Computed values

Within r²SCAN+rVV10 with HSE06 band edges, a CaPtO₃(110)/SiO₂(110) [I4̄2d] junction, coincidence cell 2 is found to have a valence band offset ΔE_v (positive if lower in SiO₂) of 2.16 eV and a conduction band offset ΔE_c (positive if lower in SiO₂) of -2.55 eV.